Simulation summary

Compound, Case, Functional, Remark, Result
vitreous Ta2O5, "reaction Ta-O + CH3OH → Ta-OCH3 + H-O of one molecule with one Ta-O bond, at one 2.11 Å bond picked as typical, with the attacked Ta bonded to 6 O, and the leaving O to 3 Ta at angles of 104° and 127° to the bond, at the transition state", r²SCAN+rVV10, a learned potential made the glass; other bonds change too; the attacked bond doesn't fully break, Bader charge on Ta at the site of attack 2.89 e; QTAIM charge of the leaving O atom -1.30 e; net Bader charge on the reacting molecule's O -1.23 e; Bader charge of the transferred hydrogen 0.63 e
vitreous Ta3N5, "reaction Ta-N + H2 → Ta-H + H-N of one molecule with one Ta-N bond, at one 2.2 Å bond picked for a low transition state and for a low product, with the attacked Ta bonded to 6 N, and the leaving N to 3 Ta at angles of 94° and 172° to the bond, with the molecule beside it, before it reacts", r²SCAN+rVV10, a learned potential made the glass, Bader charge on Ta at the site of attack 2.57 e; QTAIM charge of the leaving N atom -1.48 e; atoms-in-molecules (AIM) net charge of the molecule's attacking hydrogen 0.11 e; Bader charge of the transferred hydrogen -0.16 e